DFT results

Q: What does r²SCAN+U give for MnAsO2 (P-1)?
A: The average QTAIM charge of Mn is 1.78 e, the average QTAIM charge of As is 0.67 e and the average QTAIM charge of O is -1.23 e.

Q: What does DFT (r2SCAN) give for Ce3Ni2Si8 (Cmmm)?
A: The average QTAIM charge of Ce is 1.46 e, the average QTAIM charge of Ni is -0.76 e and the average QTAIM charge of Si is -0.36 e.

Task: estimate the DFT (r2SCAN) result for Y2Au4ZnAl3 (P-4m2).
Answer: average QTAIM charge of Y 1.79 e, average QTAIM charge of Au -2.21 e, average QTAIM charge of Zn 0.21 e and average QTAIM charge of Al 1.68 e

Task: estimate the r²SCAN+rVV10 result for Sr6SbP2I3 (C2/m).
Answer: average QTAIM charge of Sr 1.45 e, average QTAIM charge of Sb -1.98 e, average QTAIM charge of P -2.06 e and average QTAIM charge of I -0.86 e

Task: estimate the DFT (r2SCAN) result for BiZrNbO6 (P-31c).
Answer: average QTAIM charge of Bi 2.10 e, average QTAIM charge of Zr 2.65 e, average QTAIM charge of Nb 2.85 e and average QTAIM charge of O -1.27 e

Q: What does DFT (r2SCAN) give for SnAs2Se4 (Cmcm)?
A: The average QTAIM charge of Sn is 0.92 e, the average QTAIM charge of As is 0.63 e and the average QTAIM charge of Se is -0.54 e.

Q: What does DFT (r2SCAN) give for Sc2HfIr2 (P-3m1)?
A: The average QTAIM charge of Sc is 1.55 e, the average QTAIM charge of Hf is 1.61 e and the average QTAIM charge of Ir is -2.36 e.

Task: estimate the DFT (r2SCAN) result for Ba5(O2)(PO4)3 (P6_3/m).
Answer: average QTAIM charge of Ba 1.67 e, average QTAIM charge of P 3.85 e and average QTAIM charge of O -1.42 e

Q: What does DFT (r2SCAN) give for BaCuIn (Pnma)?
A: The average QTAIM charge of Ba is 1.11 e, the average QTAIM charge of Cu is -0.68 e and the average QTAIM charge of In is -0.43 e.

Q: What does DFT (r2SCAN) give for SrCu4Zn4 (I4/m)?
A: The average QTAIM charge of Sr is 1.40 e, the average QTAIM charge of Cu is -0.25 e and the average QTAIM charge of Zn is -0.10 e.

Q: What does DFT (r2SCAN) give for MgNiPdZn (I-4m2)?
A: The average QTAIM charge of Mg is 1.59 e, the average QTAIM charge of Ni is -0.55 e, the average QTAIM charge of Pd is -1.14 e and the average QTAIM charge of Zn is 0.10 e.

Task: estimate the DFT (r2SCAN) result for Sr5Pt2Au2 (Cmce).
Answer: average QTAIM charge of Sr 1.32 e, average QTAIM charge of Pt -1.78 e and average QTAIM charge of Au -1.51 e